Simulation summary

Formula; Symmetry; Theory; Remark; Computed VBM–CBM gap [eV]; experiment
Sr3Al4Sn2; P-62m; DFT-r2SCAN; -; 0.0; -
C8H5F6NO4S2; Fdd2; DFT-HSE06; -; 5.4; -
NiZnSn; P4/nmm; DFT-HSE06; -; 0.0; -
NaTlNpCl5; C2/c; DFT-HSE06; -; 3.6; -
Ca3Mn2Cu2Sb4; P-3m1; DFT-HSE06; -; 0.4; -
ZnGaF5; Immm; DFT-HSE06; -; 6.6; -
TlGaAl2Cl8; P-3m1; DFT-HSE06; -; 5.2; -
Hf2IrSi2; Immm; DFT-r2SCAN; -; 0.0; -
KGaW2O8; P-3m1; DFT-r2SCAN; -; 5.2; -
Ba3YPt2O9; P-3m1; DFT-HSE06; -; 0.0; -
La3TiO4Cl5; Pnma; DFT-HSE06; -; 5.1; -
BaGeTe2; C2/c; DFT-HSE06; -; 2.0; -
Y2(CO3)3; I213; DFT-HSE06; -; 7.7; -
SrFeGaP; P4/nmm; DFT-HSE06; -; 0.0; -
zircon-type neodymium vanadate; -; GW (G0W0@r2SCAN); 4f levels left out; 5.2; optical gap = 3.72 eV (zircon, single crystal, 298 K, direct, from Urbach-edge fit, optical absorption)
YPd6Zn; P4/mmm; DFT-r2SCAN; -; 0.0; -
Ba2Cu3F10; C2/m; r2SCAN+U; -; 2.4; -
KCa2CeBr8; P2/m; r2SCAN+U; -; 2.1; -
VCrFeSi; F-43m; DFT-r2SCAN; -; 0.0; -
K2CeCuF8; P-1; DFT-HSE06; -; 3.2; -
Cr5N6; P6_3/mcm; DFT-r2SCAN; -; 0.0; -
LaPuNIBr2; C2/m; DFT-HSE06; -; 2.4; -
Co(C2H8N2)(C2O4); P-1; r2SCAN+rVV10; -; 1.9; -
ordered ScSb0.5As0.5; P6_3/mmc; DFT-HSE06; -; 0.0; -